Computed values

r²SCAN on r²SCAN+rVV10 geometries run on clean amorphous InGaZnO4, surface In atom (bonded to 3 O, and to C of the adsorbate; 0.6 Å below the adsorbate-free surface's top heavy atom) beside reacted AlMe3 (split into C2H6Al (on O and Zn) and CH3 (on In)), areal coverage of 0.86 per square nanometer (remark: one small patch, and a learned potential made the glass; other products may be lower) finished: Bader charge of In (ground state) = 1.63 e, Bader charge of In (with the core hole, counting its charge) = 2.05 e
DFT-r2SCAN run on zincblende InP, C_P defect, defect charge of -1 finished: Bader charge of In (mean over 4 atoms 2.2 Å from the defect's centre) = 0.89 e, Bader charge of P (mean over 12 atoms 4.1 Å from the defect's centre) = -0.84 e
DFT-r2SCAN run on c-In2O3, Si_In–H_i complex, charge +2, on the In site with 6 O at 2.13 to 2.23 Å, atom: In with 6 O at 2.08 to 2.57 Å, 3.8 Å from the defect finished: Bader charge of In (ground state) = 1.91 e, change in the Bader charge of In (from the perfect crystal) = -0.02 e
DFT-r2SCAN run on CuAu-I ordered In0.5Ga0.5As, Ti_Ga defect, In and Ga in alternate (001) planes (the real alloy is mostly random), charge +1, atom: In with 4 As at 2.62 to 2.67 Å, 4.2 Å from the defect finished: Bader charge of In (ground state) = 0.71 e, change in the Bader charge of In (from the perfect crystal) = 0.00 e